DFT results

aqueous-phase scission of the germanium–oxygen bond in GeCl3-OGeH3 (a molecular model for GeO2) by HF, 3 additional explicit water molecules, 1 M etchant, associative mechanism by LC-ωPBE-D3(BJ)/SMD//B3LYP-D4 (remark: this method missed its lab check; the change with temperature is unreliable) → log10 of the Eyring rate per bond in s⁻¹ (80 °C, 1 mol/L of etchant) 4.1
CH2NCH2 adsorbed on the Cu (111) facet by optB88-vdW//rev-vdW-DF2 (remark: the same calculation in rev-vdW-DF2 missed its lab check) → formation energy (against CH4(g), NH3(g) and H2(g)) 3.05 eV
SiO2(0001) (α-quartz, bare, siloxane termination), reaction MeOH → OMe* + H* (dissociative adsorption), 1.44 nm² supercell by r2SCAN+rVV10 (remark: the saddle covers only part of the step; the saddle may be that of another motion) → change in the cell's outward dipole (at the transition state, from the surface before the step) 0.27 e Å
reaction (MeCp)* → cyclo[C(CH2)CHCHCHCH]* + H* on Ir(111) by rev-vdW-DF2 → C-H distance in the transition state (breaking bond) 1.38 Å, magnitude of the transition state's imaginary frequency (rigid slab) 611 cm-1, net Bader charge on the adsorbate in the transition state -0.03 e, zero-point correction to the forward barrier -0.14 eV
zircon-type hafnium silicate, Al_Si, charge +1, spin 1, about C2 symmetry, nucleus: O with 1 Si at 1.63 Å and 2 Hf at 2.11 to 2.32 Å, 2.75 Å from the atom with the most spin, mean of 2 alike by HSE06 (remark: a lower, rearranged state exists) → isotropic ¹⁷O hyperfine coupling a -2.71 MHz, axial ¹⁷O hyperfine coupling b (A∥ = a + 2b) -3.23 MHz, quadrupole coupling eQVzz/h of ¹⁷O 3.09 MHz, field-gradient asymmetry η 0.77, net spin on the atom (in its Voronoi cell) 0.035 electrons, net s spin on the atom (in its PAW sphere) 0.001 electrons
isolated slab with 5 metal-atom layers built from bulk P21/c HfO2 in the (-111) orientation, surface loading of 2 H2O for every 44 Å² of each face by LDA on r2SCAN+rVV10 geometries (remark: the same calculation in r2SCAN+rVV10 missed its lab check) → surface energy (mean of both faces, relative to the crystal and free H2O at 0 K) 0.12 J/m², energy change from the bare film (per H2O taken up, negative if favorable) -1.739 eV
gaseous Ni(CO)3(PMe3), name: tricarbonyl(trimethylphosphine)nickel by binary-encounter-Bethe (BEB) theory on Hartree-Fock orbitals with an ωB97M-V threshold (remark: not checked against measurements; its ionization threshold is unsure; Hartree-Fock's electronic state may differ from DFT's) → total electron-impact ionization cross section at 50 eV 18.9 Å², total electron-impact ionization cross section at 70 eV 21.1 Å², total electron-impact ionization cross section at 100 eV 21.6 Å², total electron-impact ionization cross section at 200 eV 18.6 Å², total electron-impact ionization cross section at 500 eV 11.8 Å², total electron-impact ionization cross section at 1000 eV 7.39 Å²
a-In-Zn-O (cation ratio In:Zn = 5:1), O atom (bonded to 3 In and 1 Zn; to 3 In without the defect; 3.64 Å from the defect) at interstitial H (charge -1; as a hydroxyl; nearest metals In at 2.4 Å, In at 2.6 Å, In at 2.6 Å, In at 2.9 Å and In at 3.0 Å) by r2SCAN (remark: such values missed their lab check; a learned potential made the glass; it may ionize in a larger cell; metals trap two of the electrons, and in HSE06 such forms are almost never as stable as charge +1; includes a lasting rearrangement of the glass) → quadrupole coupling C_Q of ¹⁷O 3.44 MHz, field-gradient asymmetry η 0.24
RhSi (Pnma), interstitial B, most stable site, B next to 4 Si and 5 Rh, B taken from B2H6 with release of H2 by r2SCAN (remark: not checked against measurements) → solution energy (without zero-point energy) 1.54 eV, solution energy (with zero-point energy) 1.19 eV
gaseous Zr(NMe2)(OH)⁻, doublet, anion of: (dimethylamido)(hydroxo)zirconium by ωB97X-D3(BJ) → Hirshfeld charge on the Zr atom -0.23 e, Hirshfeld charge on the dimethylamido ligand -0.44 e, Hirshfeld charge on the hydroxo ligand -0.32 e, Hirshfeld spin population on the Zr atom 0.99, Hirshfeld spin population on the dimethylamido ligand 0.01, Hirshfeld spin population on the hydroxo ligand 0.00
Ga2O3 in the amorphous phase, Ga atom (bonded to 4 O; 3.86 Å from the defect) at an O vacancy (charge 0; the missing O was bonded to 3 Ga; nearest metals Ga at 1.1 Å, Ga at 1.7 Å, Ga at 2.6 Å, Ga at 3.1 Å and Ga at 3.5 Å) by LAK on r2SCAN geometries (remark: such values missed their lab check; a learned potential made the glass) → quadrupole coupling C_Q of ⁷¹Ga -13.4 MHz
K–Cu pair (neutral atoms, isolated), most stable electronic state found, E = 0 for the dissociated atoms by scalar-relativistic LDA (remark: not checked against measurements) → interaction energy (1.1 Å apart) 43.87 eV, interaction energy (1.2 Å apart) 27.41 eV, interaction energy (1.3 Å apart) 16.81 eV, interaction energy (1.4 Å apart) 10.09 eV, interaction energy (1.5 Å apart) 5.850 eV, interaction energy (1.6 Å apart) 3.176 eV
GaAs(110)–HfO2 interface structure, As atom (bonded to 1 H at 1.51 Å and 3 Ga at 2.44 to 2.52 Å; 1.3 Å into the GaAs from the interface) in a stack by PBEsol ΔSCF on HSE06 geometries (remark: atoms' shifts narrowly missed their lab check; one small model of the interface) → core-level As 3d binding-energy shift (relative to the mean line inside the GaAs) 0.54 eV, initial-state part of the As 3d shift (relative to the mean line inside the GaAs) 0.29 eV, final-state (screening) part of the As 3d shift (relative to the mean line inside the GaAs) 0.25 eV
perovskite SrHfO3:Al,F (1 Al_Hf + 1 F_O per 8 f.u.), most stable configuration found, fully relaxed, P1 symmetry, pseudocubic a ≤ b ≤ c by PBEsol on r2SCAN+rVV10 geometries (remark: not checked against measurements) → mean Born effective charge of Al along a 3.67 e, mean Born effective charge of Al along b 3.69 e, mean Born effective charge of Al along c 3.19 e, mean Born effective charge of O along a -2.68 e, mean Born effective charge of O along b -2.68 e, mean Born effective charge of O along c -2.60 e
aqueous oxidation of the Si-H bond of Si(OSiH3)3-H (a cluster model of silicon's native oxide) by H2O2 with F⁻, nonconcerted oxidation, 3 additional explicit H₂O, 1 M preformed etchant complex by ωB97M-V/SMD//B3LYP-D4 (remark: this method missed its lab check; probably too high, as this functional overestimates saddles with a long O-O bond) → electronic energy of the second transition state relative to the separated reactants (H-O forms, Si-H breaks, O-O breaks and 2 H transfers) 60.4 kJ/mol
substitutional As at a site 4.6 Å below the W(100) surface by RPBE on rescaled rev-vdW-DF2 geometries (remark: the same calculation in rev-vdW-DF2 missed its lab check on pure metals) → substitution energy (As taken from gaseous AsH3 minus 3/2 H2, W returned to solid W) 1.82 eV
gas-phase Sn(O2CH)2 fragmentation yielding Sn(O2CH) and O2CH by B2GP-PLYP-D3(BJ)//ωB97X-D3(BJ) (remark: not checked against measurements) → bond dissociation energy at 0 K 4.41 eV
clean Ge(001)-(2×1) surface, ε_xx = ε_yy = −3.0%, reaction AsH3(g) → AsH2* + H* (dissociative adsorption) at the two atoms of one dimer (bare Ge and bare Ge), 2.41 nm² surface cell by r2SCAN+rVV10 (remark: not checked against measurements) → adsorption energy before reaction (negative if bound) -0.83 eV, reaction energy (from the separated reactants to the product) -1.73 eV
interstitial N in a stack of amorphous SiO2 between TiN(001) electrodes with 1.7 more O per nm², 2.0 Å from the electrode's outer plane at interface 1, 8.6×10¹³ per cm² by LAK (remark: one site in one model) → number of Bader electrons that the electrode gains from the defect -1.60, Bader charge of the N atom -1.70 e
a 6-atom Mo cluster on bare NiAl(110), unreacted with the surface by RPBE (remark: the same calculation in r2SCAN+rVV10 missed its lab check; a larger cell may hold a lower, longer shape) → energy of the heaped or upright form less the flat-lying form 0.40 eV
gaseous SnH3(OH), name: trihydrido(hydroxo)tin by CCSD(T)//ωB97X-D3(BJ) (remark: not checked against measurements) → vertical ionization energy 10.88 eV, adiabatic ionization energy 10.36 eV
isolated slab with 5 metal-atom layers built from bulk P21/c ZrO2 in the (-111) orientation, 1 O_ads (peroxide)/44 Å² on each face by one-shot HSE06 on r2SCAN+rVV10 orbitals and geometries (remark: not checked against measurements; the k-mesh can miss a band edge) → ionisation energy (mean of both faces) 8.05 eV, electron affinity (mean of both faces) 2.71 eV, calculated band gap (counting any surface states) 5.34 eV
clean Ru(0001), surface Ru atom (bonded to H and 9 Ru, and to Si of the adsorbate; 0.1 Å above the adsorbate-free surface's top heavy atom) beside reacted SiHMe3 (split into C3H9Si (on Ru) and H (on Ru)), adsorbed at a surface density of 0.99 × 10¹⁴ per cm² by r2SCAN ΔSCF on r2SCAN+rVV10 geometries (remark: its lab check passed, but had no case like this; other products may be lower) → core-level Ru 3d5/2 binding energy (from the Fermi level, calibrated to one measured line) 279.60 eV, core-level Ru 3d5/2 binding-energy shift (relative to the substrate's own line) -0.40 eV, initial-state part of the Ru 3d5/2 shift (relative to the substrate's own line) -0.40 eV, final-state (screening) part of the Ru 3d5/2 shift (relative to the substrate's own line) 0.00 eV
O interstitial in amorphous In-Ga-O (In:Ga = 1:1), at a site where it rests at charge 0 as a peroxide ion, with O bonded to Ga at 1.97 Å, In at 2.23 Å, In at 2.53 Å, and O bonded to Ga at 1.85 Å, In at 2.34 Å by HSE06 (remark: a learned potential made the glass; not checked against measurements, and a related check on crystals missed; one site in one model) → transition level above valence band (0/-2) 1.49 eV
magnesium oxide (Fm-3m, no. 225), P_O, charge 0, spin 1/2, about D3d symmetry, nucleus: Mg with 6 O at 2.09 to 2.12 Å, 3.61 Å from the atom with the most spin, mean of 2 alike by DD-PBE0 on HSE06 geometries (remark: the isotropic part lacks core polarization) → isotropic ²⁵Mg hyperfine coupling a 0.48 MHz, axial ²⁵Mg hyperfine coupling b (A∥ = a + 2b) -0.09 MHz
methyl-terminated OSG (SiCOH) with Me/Si ≈ 0.33 (Si30C10O55H30 cell), reaction Si-CH3 + H2 → Si-H + CH4 of one molecule with one Si-CH3 bond, one bond chosen as representative, 1.83 Å long, coordination 3 O + 1 C at the attacked Si and 3 H + 1 Si at the leaving C, angles to the bond at that C 110°, 111°, 112° by r2SCAN on r2SCAN+rVV10 geometries (remark: not checked against measurements; the glass is a bond-switching model) → energy of the molecule beside the bond before it reacts (relative to the free gas and the empty glass) 0.07 eV
reaction 2 CoCp2(g) + 9 AlH3(N(CH3)3)(g) → Co2Al9(s) + 9 N(CH3)3(g) + 10 C2H4(g) + 7/2 H2(g) by optB88-vdW//rev-vdW-DF2 (remark: this method missed its lab check, putting depositions too far uphill) → electronic reaction energy -3.40 eV, reaction free energy with each gas at 1 bar (200 °C) -10.15 eV, reaction free energy with each gas at 1 bar (300 °C) -11.74 eV, reaction free energy with each gas at 1 bar (400 °C) -13.30 eV
clean, fully strained Si0.5Ge0.5(001)-2×1, lattice-matched in plane to Si (strain −2.0%), reaction PH3(g) → PH2* + H* (dissociative adsorption) at the two atoms of one dimer (bare Ge and bare Ge), 2.36 nm² surface cell by r2SCAN+rVV10 (remark: this method missed its lab check on barriers; one random arrangement of the alloy; the adsorbed state is at another site) → activation barrier (from the adsorbed state) 1.21 eV
clean Mo(110), reaction Mo(MeCp)(CO)2(NO) → Mo(MeCp)(CO)2(NO)* (between the inhibitors; Mo(MeCp)(CO)2(NO) = dicarbonyl(methylcyclopentadienyl)(nitrosyl)molybdenum) at a full inhibitor layer of (dimethylamino)trimethylsilane (bound by SiMe3(NMe2) → SiC5H14N* + ½ H2; 2.0 per nm²), cell footprint 1.54 nm², gas pressure set to 10 Pa by transition-state theory on r2SCAN+rVV10 (remark: not checked against measurements; from a constrained structure, not a true saddle; the inhibitors move aside, over an unknown barrier; the top may be a constrained point on the way into the layer; with estimated vibrations) → log10 of the prefactor of the reaction from the adsorbed state in s⁻¹ (250 °C) 12.1, log10 of the rate constant of the reaction from the adsorbed state in s⁻¹ (250 °C) 9.0
the gas-phase reaction MoF5(NEtMe) → MoF5 + NEtMe by CCSD(T)//PBE0-D3(BJ) (remark: not checked against measurements) → bond dissociation enthalpy at 298 K 224.1 kJ/mol
clean TiN (100) facet, reaction MoO2Cl2 → MoO2Cl* + Cl* at a full inhibitor layer of pivalic acid (bound by tBuCOOH → C5H9O2* + ½ H2; 3.9 per nm²), cell footprint 1.78 nm², gas pressure set to 10 Pa by transition-state theory on optB88-vdW//r2SCAN+rVV10 (remark: not checked against measurements; its electronic state is in doubt; the adsorbed precursor is ionized, so this holds only at about one per cell; the reference layer relaxed to a lower form; with estimated vibrations) → Arrhenius activation energy of the reaction from the adsorbed state (400 °C) 2.00 eV, log10 of the rate constant of the reaction from the adsorbed state in s⁻¹ (400 °C) -4.4, log10 of the forward rate per site in s⁻¹, ignoring the reverse reaction (400 °C) -12.6
bare W(110) versus amorphous HfO2 with 6.7 OH per nm², initial uptake of tetrakis(tert-butoxo)hafnium after the inhibitor butanal (100 Pa; a layer with a one-molecule gap in each cell wherever it stays), precursor at 10 Pa by transition-state theory on optB88-vdW//r2SCAN+rVV10 (no better than guessing on published processes) (remark: r2SCAN+rVV10 missed its lab check on sticking probabilities; first steps on ideal surfaces, not a film's selectivity; one patch of a glass that a learned potential made; this approach missed its lab check on selectivity; uptake on HfO2 is rough; uptake on W(110) may be too high) → log10 of the uptake rate on W(110) over that on HfO2 (150 °C) -5.3, log10 of the uptake rate on W(110) over that on HfO2 (250 °C) -6.5, log10 of the uptake rate on W(110) over that on HfO2 (350 °C) -7.2